SnBa3S4 (space group #25) | r²SCAN+rVV10 | second-order elastic constant C44: 4.5 GPa | second-order elastic constant C55: 41.8 GPa | second-order elastic constant C66: 17.6 GPa